First-principles data

[HISS + transition-state theory with r2SCAN prefactors] vacant O site in amorphous In–Ga–Zn oxide (In:Ga:Zn = 3:1:1), 168-atom sample no. 5 (remark: a learned potential made the glass; not checked against measurements; corrected for the glass's own relaxation): activation energy of the defect's diffusivity (charge +2, 100 to 400 °C) = 1.07 eV, log10 of the diffusivity's Arrhenius prefactor in cm²/s (charge +2, 100 to 400 °C) = -1.3
[r2SCAN+rVV10] shorted capacitor of (0001)-oriented wurtzite-type Al0.67Sc0.33N with (001)-oriented, SrO-terminated SrRuO3 electrodes, 8 cation planes thick, ordered alloy with zigzag chains of the rarer cation, cubic perovskite SrRuO3 strained to fit the film, abrupt single-domain model, polarity named as it started, planes counted from the interface that the polarization points away from (remark: not checked against measurements; the electrode is strained by up to 6.2%; the film didn't stay uniform, so its phase and any polarization are only the starting ones; an electrode reconstructed): mean cation Bader charge in cation plane 7 = 2.22 e, mean cation Bader charge in cation plane 8 = 2.22 e
[r²SCAN] amorphous In-Ga mixed oxide with a molar In-to-Ga ratio of 3:1, O atom (bonded to 3 In and 1 Ga; 3.24 Å from the defect) at interstitial H (charge -1; as a hydroxyl; nearest metals In at 2.7 Å, In at 2.7 Å, In at 2.7 Å, In at 2.8 Å and In at 2.9 Å) (remark: such values missed their lab check; a learned potential made the glass; it may ionize in a larger cell; metals trap two of the electrons, and in HSE06 such forms are almost never as stable as charge +1): quadrupole coupling C_Q of ¹⁷O = 2.17 MHz, field-gradient asymmetry η = 0.81
[LAK on r2SCAN geometries] beta-Ga2O3 (C2/m) containing 3.2×10²¹ germanium atoms per cubic centimeter in place of 8.33% of its gallium atoms, periodic array of neutral dopants, site beside 4 O, at the undoped r2SCAN lattice, site symmetry m, no spin-orbit coupling (remark: not checked against measurements; another form is close in energy, and other methods may prefer it): dopant scattering potential for electrons (rms matrix element times cell volume, between states 0.87 Å⁻¹ apart and 1.74 eV from the band edge) = 100 eV Å³
[r²SCAN] hexagonal La2O3 [P-3m1], point defect Rh_La (remark: the spin is unsure): local moment on the Rh atom (charge 0, in its PAW sphere) = 1.48 μB, local moment on the Rh atom (charge -1, in its PAW sphere) = 0.82 μB
[RPBE] a 5-atom Cu cluster on Ru(0001), with a full layer of H in fcc hollows, lowest form found, unreacted with the surface (remark: the same calculation in r2SCAN+rVV10 missed its lab check): binding energy per atom against isolated adatoms (positive if bound) = 0.43 eV, energy per atom relative to the bulk metal = 0.72 eV, binding energy per atom against free atoms (positive if bound) = 2.32 eV
[rev-vdW-DF2] transfer of one iodine atom from adsorbed Mo(NH)I2 to the Mo/N-terminated β-Mo2N(001) surface to leave adsorbed Mo(NH)I (remark: this method puts whole depositions too far uphill; the program warned about an electronic state): reaction energy (each species adsorbed separately) = -0.58 eV
[r²SCAN] amorphous InGaZnO4 (a-InGaZnO4), Zn atom (bonded to 4 O; 3.32 Å from the defect) at an O vacancy holding two H (charge +2; as one H on metal and a hydroxyl; the missing O was bonded to 2 In and 1 Zn; nearest metals In at 2.0 Å, In at 2.3 Å, Zn at 2.7 Å, Ga at 3.4 Å and Ga at 3.6 Å) (remark: such values missed their lab check; a learned potential made the glass; the structure isn't a minimum in HSE06): quadrupole coupling C_Q of ⁶⁷Zn = -25.6 MHz, field-gradient asymmetry η = 0.82
[HSE06 + Boltzmann transport with a constant mean free path] Hf6NiSb2 [P-62m], r2SCAN structure (remark: the same calculation in r2SCAN missed its lab check; so anisotropic that a polycrystal's value can lie far from the mean): apparent carrier density from the size of the mean Hall coefficient at 295 K = 0.238 ×10²² cm⁻³
[ωB97M-V/SMD//B3LYP-D4] intermediate in the aqueous cleavage of the Zn-O bond of Zn(OH)(H2O)2-OZn(OH)(H2O)2 (a cluster model of an oxide of In, Ga, Zn or Sn, such as IGZO or ITO) by HBr, 3 further explicit waters, etchant at 1 mol/L, its parts already together, a path on which the metal first binds the new group; at this point: with the bond whole and a new group other than water on the metal: Zn-O Wiberg bond order (bond to the leaving group) = 0.15, intrinsic atomic orbital charge on the central Zn = 1.48 e, intrinsic atomic orbital charge on the leaving O = -1.11 e, Zn-Br Wiberg bond order (new bond) = 0.30
[CCSD(T)//ωB97X-D3(BJ)] gaseous SF5Cl, name: chloropentafluorosulfur (remark: not checked against measurements): vertical ionization energy = 12.83 eV, vertical electron affinity = 0.60 eV, anion vertical detachment energy = 4.09 eV
[r2SCAN+rVV10 on rescaled r2SCAN geometries] AlIr [Pm-3m], O bound to the Ir vacancy, O next to 4 Al and 1 Ir, including the vacancy's formation, O taken from H2O with release of H2, removed Ir referred to the pure element (remark: not checked against measurements; the real crystal is probably full of vacancies, unlike this ideal one): solution energy (without zero-point energy) = 1.36 eV, solution energy (with zero-point energy from r2SCAN) = 1.12 eV
[rev-vdW-DF2] Hf(N(CH3)2)2(NH3) adsorbed on Hf/N-terminated HfN(100) (remark: this method missed its lab check; the program warned about an electronic state): formation energy (against Hf(s), CH4(g), NH3(g) and H2(g)) = 0.28 eV
[PBEsol on HSE06 geometries] Si, point defect Rh_Si, charge 0, spin 1/2, about C3v symmetry, nucleus: Si with 1 Rh at 2.30 Å and 3 Si at 2.35 to 2.39 Å, 3.9 Å from the atom with the most spin, mean of 3 alike (remark: sensitive to the k-mesh): net spin on the atom (in its Voronoi cell) = 0.037 electrons
[rev-vdW-DF2//r2SCAN+rVV10] amorphous Al2O3 with 7.2×10¹⁴ OH/cm², reaction butanal → butanal* (bound by its C and its O), 1.11 nm² cell (remark: r2SCAN+rVV10 missed its lab check on barriers; includes a surface proton's move; one patch of a glass that a learned potential made; the slab has a lower form): activation barrier (from the adsorbed state) = 0.53 eV
[RPBE//PBE0-D3(BJ)] the gas-phase reaction Al(C2H5)2(acac) → AlH(C2H5)(acac) + C2H4, acac: acetylacetonate (remark: not checked against measurements): reaction enthalpy at 298 K = 94.9 kJ/mol
[r2SCAN on HSE06 geometries] monoclinic ZrO2 [P21/c], Cu on Zr's site, charge +1, spin 1, about C1 symmetry, nucleus: Cu with 4 O at 1.80 to 1.84 Å, part of the defect, 1.84 Å from the atom with the most spin (remark: not checked against measurements; a lower, rearranged state exists): quadrupole coupling eQVzz/h of ⁶³Cu = 76.1 MHz
[transition-state theory with Eckart tunneling on r2SCAN-D4//ωB97X-D3(BJ)] the gas-phase abstraction BCl3 + CH3 → BCl2 + CH3Cl: log10 of the rate constant in cm³ molecule⁻¹ s⁻¹ (100 °C, high-pressure limit) = -30.7, log10 of the rate constant in cm³ molecule⁻¹ s⁻¹ (200 °C, high-pressure limit) = -26.9, log10 of the rate constant in cm³ molecule⁻¹ s⁻¹ (300 °C, high-pressure limit) = -24.4, log10 of the rate constant in cm³ molecule⁻¹ s⁻¹ (400 °C, high-pressure limit) = -22.6
[r2SCAN+rVV10 on rescaled r2SCAN geometries] NTa [P-6m2], point defect B_i, B takes a site of N and pushes that atom out, under 1 bar each of B2H6 and H2, if no compound forms (remark: not checked against measurements): log10 of the solubility in B atoms per host atom (100 °C) = -68.3, log10 of the solubility in B atoms per host atom (400 °C) = -35.4, log10 of the solubility in B atoms per host atom (800 °C) = -20.0
[B2GP-PLYP-D3(BJ)//ωB97X-D3(BJ)] formation of the Hf(SiCl3)Cl2⁺/Cl⁻ ion pair (cation rearranged) in electron collisions with free Hf(SiCl3)Cl3 molecules (remark: not checked against measurements): thermochemical threshold energy at 0 K = 7.90 eV
[rev-vdW-DF2] H on Se's site in free-standing monolayer InSe: most stable charge with Fermi level in mid gap = 1 e
[r2SCAN-D4//PBE0-D3(BJ)] gas-phase reaction BH2(SMe) → BH2 + SMe (remark: not checked against measurements): bond dissociation enthalpy at 298 K = 453.1 kJ/mol
[PBEsol (partly with r2SCAN force constants) + T-matrix and Boltzmann transport] InP, point defect Sb_P, neutral, 1e20 defects/cm³ (remark: the same calculation in r2SCAN missed its lab check): lattice thermal conductivity at 200 K = 33.8 W/(m K), lattice thermal conductivity at 400 K = 17.9 W/(m K), lattice thermal conductivity at 600 K = 11.8 W/(m K)
[GGA-PBEsol] fcc Cu Σ3(112)[1-10] symmetrical tilt grain boundary with B solute, one solute atom per 0.63 nm² (remark: only its sign in r2SCAN was checked against measurements): Rice-Wang change in the work of separation per solute atom (negative if embrittling) (solute at its most stable site on either fracture surface) = 0.34 eV